Formula, Method, Remark, Result
vertical PtSe₂/PtS₂ heterostructure of monolayers, r²SCAN+rVV10 with HSE06 band edges, this method failed a lab check: barrier for holes, valence-band edge of PtS₂ above that of PtSe₂ -0.990 eV
vertical LaOCl/BiOI heterostructure of monolayers, r²SCAN+rVV10 with HSE06 band edges, this method failed a lab check: barrier for holes, valence-band edge of BiOI above that of LaOCl 1.26 eV
vertical PbBi₂Te₄/In2Se3-up heterostructure of monolayers, r²SCAN+rVV10 with HSE06 band edges, this method failed a lab check: barrier for holes, valence-band edge of In₂Se₃-up above that of PbBi₂Te₄ -1.18 eV
BN on Cu2WS4, r²SCAN+rVV10 with HSE06 band edges, this method failed a lab check: barrier for holes, valence-band edge of Cu₂WS₄ above that of BN 0.318 eV